[HSE06 hybrid DFT] Cu2SiS3 (space group Cmc21), (110) surface, 10.9 Å film: nearest-neighbor distance averaged over all atoms = 2.152 Å, slab thickness between the outermost nuclei = 9.702 Å, minimum distance between any two atoms = 2.042 Å
[r2SCAN meta-GGA] GaLaRh (space group P-62m), (10-10)-oriented surface, film thickness 12.3 Å: nearest-neighbor distance averaged over all atoms = 2.726 Å, slab thickness between the outermost nuclei = 11.20 Å, minimum distance between any two atoms = 2.583 Å
[r2SCAN meta-GGA] Ga3RhSr (space group I4mm), (100)-oriented surface, film thickness 13.0 Å (remark: doubtful: the cell's symmetry or starting geometry may have kept it from a lower structure): nearest-neighbor distance averaged over all atoms = 2.621 Å, slab thickness between the outermost nuclei = 12.30 Å, minimum distance between any two atoms = 2.364 Å
[r2SCAN meta-GGA] Mo8TaW2 (space group C2/m), (001)-oriented surface, film thickness 5.9 Å: nearest-neighbor distance averaged over all atoms = 2.580 Å, slab thickness between the outermost nuclei = 5.069 Å, minimum distance between any two atoms = 2.533 Å
[DFT (PBEsol)] Al5Co4V (space group P4/mmm), (101)-oriented surface, film thickness 8.3 Å: nearest-neighbor distance averaged over all atoms = 2.421 Å, slab thickness between the outermost nuclei = 7.820 Å, minimum distance between any two atoms = 2.360 Å
[DFT (PBEsol)] UBi2 (uranium dibismuthide) (space group P4/nmm), (001)-oriented surface, film thickness 8.8 Å (remark: not the ground state): nearest-neighbor distance averaged over all atoms = 3.175 Å, slab thickness between the outermost nuclei = 6.380 Å, minimum distance between any two atoms = 3.119 Å
[r2SCAN meta-GGA] CuIn4Pd5 (space group P4/mmm), (110)-oriented surface, film thickness 9.1 Å: nearest-neighbor distance averaged over all atoms = 2.700 Å, slab thickness between the outermost nuclei = 7.323 Å, minimum distance between any two atoms = 2.580 Å
[r2SCAN meta-GGA] YNiAl4Ge2 (space group R-3m), (11-20) surface, 6.1 Å film: nearest-neighbor distance averaged over all atoms = 2.487 Å, slab thickness between the outermost nuclei = 4.492 Å, minimum distance between any two atoms = 2.363 Å
[r2SCAN meta-GGA] Sc6RuGa2 (space group P-62m), (10-10) surface, 13.2 Å film: nearest-neighbor distance averaged over all atoms = 2.758 Å, slab thickness between the outermost nuclei = 11.54 Å, minimum distance between any two atoms = 2.591 Å
[r2SCAN meta-GGA] Ir2Si2Sr (space group I4/mmm), (100)-oriented surface, film thickness 8.2 Å: nearest-neighbor distance averaged over all atoms = 2.489 Å, slab thickness between the outermost nuclei = 7.028 Å, minimum distance between any two atoms = 2.270 Å
[r2SCAN meta-GGA] Au2Ba5Rh (space group Pbam), (010)-oriented surface, film thickness 13.4 Å: nearest-neighbor distance averaged over all atoms = 3.092 Å, slab thickness between the outermost nuclei = 12.81 Å, minimum distance between any two atoms = 2.948 Å
[r2SCAN meta-GGA] AsMgPt (space group F-43m), (110)-oriented surface, film thickness 12.8 Å: nearest-neighbor distance averaged over all atoms = 2.536 Å, slab thickness between the outermost nuclei = 10.78 Å, minimum distance between any two atoms = 2.471 Å
[r2SCAN meta-GGA] Mo3V4 (space group R-3m), (0001)-oriented surface, film thickness 12.4 Å: nearest-neighbor distance averaged over all atoms = 2.542 Å, slab thickness between the outermost nuclei = 11.00 Å, minimum distance between any two atoms = 2.398 Å
[r2SCAN meta-GGA] AlBaSnZn2 (space group I4mm), (100)-oriented surface, film thickness 4.6 Å: nearest-neighbor distance averaged over all atoms = 2.781 Å, slab thickness between the outermost nuclei = 2.634 Å, minimum distance between any two atoms = 2.537 Å
[r2SCAN meta-GGA] CuLaZr (space group Cmcm), (001)-oriented surface, film thickness 9.9 Å: nearest-neighbor distance averaged over all atoms = 2.808 Å, slab thickness between the outermost nuclei = 7.716 Å, minimum distance between any two atoms = 2.727 Å
[DFT (PBEsol)] V (vanadium), slab model of the (0001) surface, approximately 11 Å thick, with Ti on the outermost V sites: nearest-neighbor distance averaged over all atoms = 2.471 Å, geometric thickness (center to center of the outermost atoms) = 10.18 Å, nearest-neighbour separation between a substitutional atom and the host film = 2.519 Å